Simulation summary

We ran r2SCAN on SmPdAl (Pnma) (remark: metallic, and in good metals electrons carry most of the heat) and found that its K/μ is 3.09, its P-wave velocity VP is 4.27 km/s, its shear wave velocity is 2.03 km/s, its mean sound velocity vm is 2.28 km/s, its Debye temperature (ΘD) is 248 K and its minimum lattice thermal conductivity is 0.62 W/(m K).

When BaLaAlO₄ (P2₁/m) is calculated with r2SCAN, the formation enthalpy is -3.32 eV/atom.